crystal; system; method; remark; bond strength (BDE, 0 K) [eV]
SiH(NSi₂H₆) → Si(NSi₂H₆) + H (gas phase); -; PBE0-D3(BJ)//ωB97X-D3(BJ); not checked against measurements; 3.03
unimolecular gas-phase decomposition of MoO₂Cl(OH) to MoO₂Cl + OH; -; B2GP-PLYP-D3(BJ)//ωB97X-D3(BJ); not checked against measurements; 4.68
unimolecular gas-phase decomposition of MoO(OH) to MoO + OH; -; ωB97M-V//ωB97X-D3(BJ); not checked against measurements; 4.95
the gas-phase dissociation IrH2 → IrH + H; -; B2GP-PLYP-D3(BJ)//ωB97X-D3(BJ); not checked against measurements; 3.00
gas-phase dissociation ZrCpMe → ZrMe + Cp; -; CCSD(T)//ωB97X-D3(BJ); "not checked against measurements; a ground state's spin is unsure; spin-contaminated"; 4.61
the gas-phase dissociation SnHEt2 → SnHEt + C2H5; -; ωB97M-V//ωB97X-D3(BJ); not checked against measurements; 1.53
FeCl₂ → FeCl + Cl (gas phase); -; CCSD(T)//ωB97X-D3(BJ); "not checked against measurements; a ground state's spin is unsure"; 4.68
CH₃CF₂ → CH₃CF + F (gas phase); parent molecule: 1,1-difluoroethyl radical; B2GP-PLYP-D3(BJ)//ωB97X-D3(BJ); not checked against measurements; 4.70